Simulation summary

PBEsol + dilute-defect thermodynamics run on zirconium silicide (ZrSi) [Cmcm], 0.2 at.% excess Si (remark: the same calculation in r2SCAN missed its lab check on diffusion in compounds) finished: apparent activation energy for diffusion parallel to c by the Si vacancy mechanism at 300 °C, formation and migration energies combined = 4.64 eV, Q_eff ∥ c (300 °C, Zr antisite-vacancy pair, formation + migration) = 12.83 eV, effective activation energy for divacancy-mediated diffusion along the c axis at 300 °C (formation + migration) = 6.18 eV, c-axis effective activation energy for diffusion mediated by Si interstitials at 300 °C, E_f + E_m = 4.95 eV